{"formula": "wurtzite ZnO", "case": "S_{O} center, charge +1, spin 1/2, about C1 symmetry, nucleus: Zn with 3 O at 1.95 to 1.96 Å and 1 S at 2.26 Å, 2.26 Å from the atom with the most spin", "xc": "PBEsol on HSE06 geometries", "remark": "this charge is never the stable one; not fully relaxed; probably depends on the cell's size; sensitive to the k-mesh; the isotropic part lacks core polarization", "isotropic ⁶⁷Zn hyperfine coupling a [MHz]": -3.92, "axial ⁶⁷Zn hyperfine coupling b (A∥ = a + 2b) [MHz]": -0.84}